DFT results

V7Cr (I4/mmm, #139), (100) slab, 4.2 Å film | hybrid DFT (HSE06) (remark: doubtful: it includes the strain energy of another functional's geometry) | surface energy 2.8 J/m²
Mg2CdSc6In3 (C2/m, #12) | WC | density of states within about 0.4 eV of the Fermi level 0.913 states/eV per atom
Y5TiN6 (C2/m), (010) surface, 15.1 Å film | DFT (PBEsol) | calculated band gap 0.0 eV
LaPd2SbP (P4/nmm), (100) surface, 8.9 Å film | hybrid DFT (HSE06) | work function 4.2 eV
Hf2NiC (Cmcm, #63), (001) slab, 6.7 Å film | DFT (r2SCAN) | mean distance to the nearest neighbour 2.270 Å | distance between the film's outermost nuclei 5.562 Å | shortest distance between two atoms 2.154 Å
SrCu (Pnma, #62), substitutional La impurity at the Sr site (7-fold site), 1 in 16 | DFT (r2SCAN) | lattice constant a 16.43 Å | lattice constant b 4.397 Å | lattice constant c 6.202 Å | mean distance from the doped site to its 7 nearest neighbours 3.187 Å | change in volume per atom -0.939 %
D019 WCo3, substitutional Ag impurity at the W site, 1 in 6 | r²SCAN+rVV10 | density of states within about 0.4 eV of the Fermi level 0.761 states/eV per atom | spin polarisation near the Fermi level -32.75 % | net spin moment of the cell 15 μB | largest spin moment on one atom 1.324 μB
CaIrIn4 (Pmma, #51), (001) slab, 14.9 Å film | DFT (LDA) (remark: doubtful: it includes the strain energy of another functional's geometry) | surface energy 1.1 J/m²
Hf2NbVN4 (P3m1, #156), substitutional C impurity at the N site (next to 3 Nb and 3 V), 1 in 16 | r²SCAN-L | density of states within about 0.4 eV of the Fermi level 0.366 states/eV per atom
Fe5Co6Al (C2/m, #12) | DFT (r2SCAN) | volume 11 Å³ per atom
CaNi4Ge6 (I-42m, #121) | DFT (r2SCAN) | lattice constant a 6.273 Å | lattice constant c 8.747 Å | density 6.857 g/cm³ | mean distance to the nearest neighbour 2.391 Å | shortest distance between two atoms 2.275 Å
Zr2BiAs (P63/mmc), Cd substituting for Bi, 1 in 8 | DFT (r2SCAN) | lattice constant a 3.934 Å | lattice constant c 13.76 Å | mean distance from the doped site to its 6 nearest neighbours 3.077 Å | change in volume per atom -0.337 %
Cu2ZnZrSe4 (I-42m, #121) | hybrid DFT (HSE06) | calculated band gap 1.8 eV
Ba2PtGa (R3m), (11-20) surface, 4.5 Å film | HISS (remark: doubtful: it includes the strain energy of another functional's geometry) | surface energy 0.4 J/m²
Cu3O2F2 (P21/c) | DFT (PBEsol) (remark: doubtful: two programs disagree under PBEsol) | density of states within about 0.4 eV of the Fermi level 0.471 states/eV per atom
ordered Hf0.5Ti0.5PtSe4 (P2/m, #10), neutral vacancy on the Se sublattice (site 2 of 4), 24-atom cell | vdW-DF-cx | density of states within about 0.4 eV of the Fermi level 0.340 states/eV per atom